Calculated properties

When the AlN(10-10)-supported Zn_6 cluster (bare support) (most stable of the structures adsorbed flat) is calculated with r2SCAN+rVV10, the closest Zn···Zn contact within the cluster is 2.37 Å, the closest contact with a surface N atom is 2.01 Å, the qB(cluster) is 0.15 e, the ms of the cluster (Hirshfeld, net) is 0.0 μB and the E_adh (vs. isolated cluster at its as-adsorbed geometry, positive if bound) is 6.85 eV.